Q: What does mBEEF give for a Ni(P)^{0} center (10-fold site) in Ni12P5 (space group P-1) (34-atom supercell, P-rich conditions) (remark: doubtful: it includes the strain energy of another functional's geometry)?
A: The formation energy is 2.77 eV.

Task: estimate the MACE-MPA-0 (machine-learned potential) result for a neutral Mg vacancy (site 3 of 3) in Mg5Ag4Cu (space group P4/mmm) (40-atom cell, from the pure elements).
Answer: formation energy 1.58 eV

Q: What does DFT (PBEsol) give for a Ca(Ga)^{0} center in Ga2InCa5 (space group Fmmm) (32-site supercell, all Δμ = 0 relative to the elemental phases)?
A: The formation energy is 1.77 eV.

Q: What does BEEF-vdW give for an O(i)^{0} center in ordered CaMg1.5Zn0.5 (space group R-3m) (24-site supercell, all Δμ = 0 relative to the elemental phases) (remark: doubtful: it includes the strain energy of another functional's geometry)?
A: The formation energy is -4.72 eV.